TiMo2C2 in Cmcm, (130) surface by r2SCAN -> vacuum work function 3.91 eV
Ti₃ScN₄ in No. 221 by PBEsol -> electron-phonon resistivity at 300 K 15.5 μΩ-cm
Si3As4O12 in C2, (20-3) surface by r2SCAN+rVV10 -> surface energy σ 0.79 J m-2
BiNa₃Se₃ in No. 161 by r2SCAN+rVV10 -> bulk modulus K 27 GPa